Within rev-vdW-DF2, Mo2WSe4Te2 in Cm is found to have a formation energy of -0.47 eV per atom. Within DFT (LDA), SnIn2Ag5 in Pmmm (remark: doubtful: it includes the strain energy of another functional's geometry) is found to have a formation energy of 0.01 eV per atom. V3K2RbCl18 in Imm2 was studied in DFT-r2SCAN (remark: doubtful: it includes the strain energy of another functional's geometry), where its formation energy equals -1.46 eV per atom. Sn2Mg5SrO in Cm was studied in MS-PBEl (remark: doubtful: it includes the strain energy of another functional's geometry), where its formation energy equals -0.63 eV per atom. Within r2SCAN+rVV10, Sr2RaF6 in I4/mmm is found to have a formation energy of -4.20 eV per atom. Ta6MnFeIr8 in Immm was studied in DFT-PBEsol, where its formation energy equals -0.54 eV per atom. Within DFT-PBEsol, FeF2 (iron(II) fluoride) in Pbcn (remark: not the ground state) is found to have a formation energy of -1.83 eV per atom. As measured, FeF2 (P42/mnm) has a formation enthalpy of -711.3 kJ/mol (298 K). Within vdW-DF2, NiPt3O8 in R-3m (remark: doubtful: it includes the strain energy of another functional's geometry) is found to have a formation energy of -0.66 eV per atom.